In2O3 (Ia-3) with Y on 3.12% of the In sites (9.5×10²⁰ cm⁻³), periodic array of neutral dopants, site beside 6 O, at the undoped r2SCAN lattice, site symmetry 2, no spin-orbit coupling by DFT-r2SCAN (remark: not checked against measurements; another form is close in energy, and other methods may prefer it) → calculated lowest unoccupied minus highest occupied band energy in the doped supercell over the k-point set 1.750 eV